Compound; Symmetry; System; Theory; Remark; Result
Te5Se3O16; Pm, monoclinic; -; r²SCAN+D4; -; calculated bandgap 3.64 eV
Ca2CdZn3Te6; P3m1, trigonal; -; PET-OMat-S (machine-learned potential); without LO-TO splitting; maximum zone-center phonon frequency (no LO-TO splitting) 235 1/cm
Ta2WAl; P4/mmm; -; GGA-PBEsol; -; bulk modulus B 207 GPa
NaLi2KI4; I-42m, tetragonal; -; GGA-PBEsol; -; m_e* 0.36 m_e
Zr3CN2; Immm; -; BEEF-vdW; -; formation enthalpy -1.48 eV/atom
MgPt2Ni; Cmmm; +2.25% shear strain between [010] and [100]; r²SCAN+rVV10; -; net magnetic moment μ 0.27 μ_B/atom
BaSrTe2; R-3m; -; PET-MAD-S 1.6 (machine-learned potential); -; volume per atom 40.5 Å3/atom
CaAlIn; I4/mmm; -; PET-OMat-S (machine-learned potential); -; "polycrystalline shear modulus in the Voigt-Reuss-Hill approximation 22.71 GPa; polycrystalline Young's modulus (Hill) 57.21 GPa; C11 61.89 GPa; C12 26.41 GPa; C13 26.37 GPa; C33 77.02 GPa"